Calculated properties

Formula, System, Functional, Remark, Result
non-crystalline Al2O3 with 7.2 surface OH groups per square nanometer, "reaction MoCl5 → MoCl4* + Cl* at a full inhibitor layer of benzoic acid (bound by PhCOOH + OH* → C7H5O2* + H2O; 4.5 per nm²), 1.11 nm² cell, gas at 10 Pa", transition-state theory on r2SCAN+rVV10, "not checked against measurements; from a constrained structure, not a true saddle; one patch of a glass that a learned potential made; the final products' energy is unknown; the slab has a lower form; with estimated vibrations", "lg(r_net / s⁻¹) per site, competing pathways excluded, T = 250 °C -42.5; lg(r_net / s⁻¹) per site, competing pathways excluded, T = 400 °C -33.5; lg(r_net / s⁻¹) per site, competing pathways excluded, T = 550 °C -27.8"
m-ZrO2(-111) hydroxylated with 4.5 bridging OH nm⁻², "reaction O-[C3H9Si]* + HfCl4 → O-HfCl3* + [C3H9Si]Cl at a full inhibitor layer of (dimethylamino)trimethylsilane (bound by SiMe3(NMe2) + H* → SiC3H9* + C2H7N; 3.0 per nm²), 1.33 nm² cell, gas at 10 Pa", transition-state theory on rev-vdW-DF2//r2SCAN+rVV10, "not checked against measurements; from a constrained structure, not a true saddle; the top may be a constrained point on the way into the layer; with estimated vibrations", "lg(r_net / s⁻¹) per site, competing pathways excluded, T = 150 °C -11.2; lg(r_net / s⁻¹) per site, competing pathways excluded, T = 250 °C -9.5; lg(r_net / s⁻¹) per site, competing pathways excluded, T = 350 °C -8.2"
clean TiN (100) facet, "reaction [C2H5O]* + Mo(CO)6 → [C2H5O]Mo(CO)5* + CO at a full inhibitor layer of ethanol (bound by EtOH → C2H5O* + ½ H2; 6.7 per nm²), 1.78 nm² cell, gas at 10 Pa", transition-state theory on optB88-vdW//r2SCAN+rVV10, "not checked against measurements; from a constrained structure, not a true saddle; its electronic state is in doubt; the final products' energy is unknown; with estimated vibrations", "lg(r_net / s⁻¹) per site, competing pathways excluded, T = 150 °C -49.4; lg(r_net / s⁻¹) per site, competing pathways excluded, T = 250 °C -40.3; lg(r_net / s⁻¹) per site, competing pathways excluded, T = 350 °C -34.1"
non-crystalline SiO2 with 4.1 surface OH groups per square nanometer, "reaction O-H* + MoCl5 → O-MoCl4* + HCl at a full inhibitor layer of octylphosphonic acid (bound by OctPO3H2 + OH* → PC8H18O3* + H2O; 4.1 per nm²), less one molecule per cell,, 1.45 nm² cell, gas at 10 Pa", transition-state theory on r2SCAN+rVV10, not checked against measurements; an unconfirmed saddle; one patch of a glass that a learned potential made; the reference layer relaxed to a lower form; the separated products may be too high; the slab has a lower form; with estimated vibrations, "lg(r_net / s⁻¹) per site, competing pathways excluded, T = 250 °C -4.4; lg(r_net / s⁻¹) per site, competing pathways excluded, T = 400 °C -3.6; lg(r_net / s⁻¹) per site, competing pathways excluded, T = 550 °C -3.1"
bare Cu(111) slab, "reaction HfCl4 → HfCl3* + Cl* at a full inhibitor layer of 1,2-ethanedithiol (bound by ethanedithiol → C2H5S2* + ½ H2; 6.1 per nm²), less one molecule per cell,, 1.48 nm² cell, gas at 10 Pa", transition-state theory on optB88-vdW//r2SCAN+rVV10, "not checked against measurements; a surface atom is drawn up, over an unknown barrier; an unconfirmed saddle; the product can fall back, so it assumes a further step that takes 1 s; the reference layer relaxed to a lower form; with estimated vibrations", "lg(r_net / s⁻¹) per site, competing pathways excluded, T = 150 °C -21.1; lg(r_net / s⁻¹) per site, competing pathways excluded, T = 250 °C -18.0; lg(r_net / s⁻¹) per site, competing pathways excluded, T = 350 °C -17.0"
wurtzite-type CoO(0001) surface with a bridging OH coverage of 5.7 nm⁻² (model of the native oxide of Co), "reaction Ru(EtCp)2 → C14H17Ru* + H* (by C-H scission, and then H2O leaves to the gas; Ru(EtCp)2 = bis(ethylcyclopentadienyl)ruthenium) at a full inhibitor layer of (dimethylamino)trimethylsilane (bound by SiMe3(NMe2) + H* → SiC3H9* + C2H7N; 2.8 per nm²), less one molecule per cell,, 1.40 nm² cell, gas at 10 Pa", transition-state theory on r2SCAN+rVV10, not checked against measurements; with estimated vibrations, "lg(r_net / s⁻¹) per site, competing pathways excluded, T = 150 °C -1.6; lg(r_net / s⁻¹) per site, competing pathways excluded, T = 250 °C -0.8; lg(r_net / s⁻¹) per site, competing pathways excluded, T = 350 °C -0.3"
"HfO2 (amorphous, bare surface)", "reaction [C6H5N]H* + HfCl4 → [C6H5N]HfCl3* + HCl at a full inhibitor layer of aniline (bound by aniline → C6H6N* + H*; 1.7 per nm²), less one molecule per cell,, 1.19 nm² cell, gas at 10 Pa", transition-state theory on ωB97M-V//r2SCAN+rVV10, "not checked against measurements; from a constrained structure, not a true saddle; one patch of a glass that a learned potential made; the reference layer relaxed to a lower form; the true top may be higher; with estimated vibrations", "lg(r_net / s⁻¹) per site, competing pathways excluded, T = 150 °C -11.7; lg(r_net / s⁻¹) per site, competing pathways excluded, T = 250 °C -6.9; lg(r_net / s⁻¹) per site, competing pathways excluded, T = 350 °C -3.7"
β-Si3N4(0001) surface terminated with 6.0 Si-H and 6.0 NH groups per nm², "reaction Si-H* + Ru(dmbd)(CO)3 → Si-Ru(CO)3(dmbd·H)* (Ru(dmbd)(CO)3 = tricarbonyl(2,3-dimethylbutadiene)ruthenium), 1.50 nm² cell, gas at 10 Pa", transition-state theory on rev-vdW-DF2//r2SCAN+rVV10, "this method missed its lab check on sticking probabilities; the product can fall back, so it assumes a further step that takes 1 s; with estimated vibrations", "lg(r_net / s⁻¹) per site, competing pathways excluded, T = 150 °C -23.2; lg(r_net / s⁻¹) per site, competing pathways excluded, T = 250 °C -21.5; lg(r_net / s⁻¹) per site, competing pathways excluded, T = 350 °C -20.2; lg(r_net / s⁻¹) per site, competing pathways excluded, T = 450 °C -19.3"
ruthenium (0001) surface with an ordered (2×2) oxygen adlayer in hcp hollows at 1/4 monolayer coverage, "reaction [C4H9S]* + HfCl4 → Cl* + [C4H9S]HfCl3* at a full inhibitor layer of butanethiol (bound by BuSH → C4H9S* + ½ H2; 5.7 per nm²), less one molecule per cell,, 1.76 nm² cell, gas at 10 Pa", transition-state theory on rev-vdW-DF2//r2SCAN+rVV10, "not checked against measurements; from a constrained structure, not a true saddle; the reference layer relaxed to a lower form; the top may be a constrained point on the way into the layer; with estimated vibrations", "lg(r_net / s⁻¹) per site, competing pathways excluded, T = 150 °C -21.7; lg(r_net / s⁻¹) per site, competing pathways excluded, T = 250 °C -17.5; lg(r_net / s⁻¹) per site, competing pathways excluded, T = 350 °C -14.8"
"hydroxylated wurtzite ZnO(0001), with 5.6 bridging OH per nm²", "reaction Ru(EtCp)2 → Ru(EtCp)* + EtCp* (Ru(EtCp)2 = bis(ethylcyclopentadienyl)ruthenium) at a full inhibitor layer of butanethiol (bound by BuSH + OH* → C4H9S* + H2O; 5.5 per nm²), 1.44 nm² cell, gas at 10 Pa", transition-state theory on r2SCAN+rVV10, "not checked against measurements; from a constrained structure, not a true saddle; the final products' energy is unknown; the polar slab has an unscreened field; with estimated vibrations", "lg(r_net / s⁻¹) per site, competing pathways excluded, T = 150 °C -114.0; lg(r_net / s⁻¹) per site, competing pathways excluded, T = 250 °C -92.4; lg(r_net / s⁻¹) per site, competing pathways excluded, T = 350 °C -77.6"
bare W(110) slab, "reaction HfI4 → HfI3* + I* at a full inhibitor layer of aniline (bound by aniline → C6H6N* + ½ H2; 2.7 per nm²), less one molecule per cell,, 1.48 nm² cell, gas at 10 Pa", transition-state theory on rev-vdW-DF2//r2SCAN+rVV10, not checked against measurements; other bonds change too; with estimated vibrations, "lg(r_net / s⁻¹) per site, competing pathways excluded, T = 150 °C 3.9; lg(r_net / s⁻¹) per site, competing pathways excluded, T = 250 °C 3.9; lg(r_net / s⁻¹) per site, competing pathways excluded, T = 350 °C 3.9"
bare Ir(111), "reaction HfCl4 → HfCl3* + Cl* at a full inhibitor layer of (dimethylamino)trimethylsilane (bound by SiMe3(NMe2) → SiC5H14N* + ½ H2; 1.9 per nm²), less one molecule per cell,, 1.59 nm² cell, gas at 10 Pa", transition-state theory on rev-vdW-DF2//r2SCAN+rVV10, "not checked against measurements; the product can fall back, so it assumes a further step that takes 1 s; with estimated vibrations", "lg(r_net / s⁻¹) per site, competing pathways excluded, T = 150 °C -2.9; lg(r_net / s⁻¹) per site, competing pathways excluded, T = 250 °C -2.2; lg(r_net / s⁻¹) per site, competing pathways excluded, T = 350 °C -1.7"
amorphous MoO3 with 4.1 × 10¹⁴ OH/cm² (model of Mo native oxide), "reaction [C2H5O]* + HfCl4 → Cl* + [C2H5O]HfCl3 at a full inhibitor layer of ethanol (bound by EtOH + OH* → C2H5O* + H2O; 3.4 per nm²), less one molecule per cell,, 1.46 nm² cell, gas at 10 Pa", transition-state theory on r2SCAN+rVV10, "not checked against measurements; in the adsorbed product the ligand only bridges to the surface; no saddle was found; one patch of a glass that a learned potential made; other bonds change too; the product can fall back, so it assumes a further step that takes 1 s; the products lie above the transition state; with estimated vibrations", "lg(r_net / s⁻¹) per site, competing pathways excluded, T = 150 °C 0.9; lg(r_net / s⁻¹) per site, competing pathways excluded, T = 250 °C 2.2; lg(r_net / s⁻¹) per site, competing pathways excluded, T = 350 °C 3.9"
hydroxylated hexagonal La2O3(0001) (10.0 OH/nm²), "reaction [C4H9S]* + Hf(NMe2)4 → NMe2* + [C4H9S]Hf(NMe2)3 (Hf(NMe2)4 = tetrakis(dimethylamido)hafnium) at a full inhibitor layer of butanethiol (bound by BuSH + OH* → C4H9S* + H2O; 5.8 per nm²), 1.20 nm² cell, gas at 10 Pa", transition-state theory on r2SCAN+rVV10, "not checked against measurements; from a constrained structure, not a true saddle; the final products' energy is unknown; the slab has a lower form; the surface has many forms, and lower ones may exist; with estimated vibrations", "lg(r_net / s⁻¹) per site, competing pathways excluded, T = 150 °C -112.2; lg(r_net / s⁻¹) per site, competing pathways excluded, T = 250 °C -92.3; lg(r_net / s⁻¹) per site, competing pathways excluded, T = 350 °C -78.8"
bare Rh(111) slab, "reaction Hf(NMe2)4 → Hf(NMe2)3* + NMe2* (Hf(NMe2)4 = tetrakis(dimethylamido)hafnium), 0.99 nm² cell, gas at 10 Pa", transition-state theory on r2SCAN+rVV10, "this method missed its lab check on sticking probabilities; crowded by its periodic images; r2SCAN+rVV10's magnetism here may be an artefact; the product can fall back, so it assumes a further step that takes 1 s; with estimated vibrations", "lg(r_net / s⁻¹) per site, competing pathways excluded, T = 150 °C -8.2; lg(r_net / s⁻¹) per site, competing pathways excluded, T = 250 °C -6.8; lg(r_net / s⁻¹) per site, competing pathways excluded, T = 350 °C -5.7; lg(r_net / s⁻¹) per site, competing pathways excluded, T = 450 °C -5.0"
"NH2/H-terminated Si(100)-(2×1) (one of each per dimer, all NH2 on the same side of the dimer row)", "reaction Si-H* + Hf(MeCp)2Me(OMe) → Si-Hf(MeCp)2(OMe)* + CH4 (Hf(MeCp)2Me(OMe) = methoxo(methyl)bis(methylcyclopentadienyl)hafnium), 1.18 nm² cell, gas at 10 Pa", transition-state theory on r2SCAN+rVV10, this method missed its lab check on sticking probabilities; crowded by its periodic images; with estimated vibrations, "lg(r_net / s⁻¹) per site, competing pathways excluded, T = 150 °C -13.1; lg(r_net / s⁻¹) per site, competing pathways excluded, T = 250 °C -11.4; lg(r_net / s⁻¹) per site, competing pathways excluded, T = 350 °C -10.2; lg(r_net / s⁻¹) per site, competing pathways excluded, T = 450 °C -9.3"